Calculated properties

Formula  Symmetry  Theory  Remark  Largest atom-resolved magnetic moment [μB]  Magnetic polarization J [T]  Unsigned degree of spin polarisation at E_F [%]  Lowest energy among non-FM spin configurations, referenced to FM [meV per magnetic atom]
NiPS  Pmn21  r2SCAN  the magnetic order is undecided  0.46  0.15  9  2.8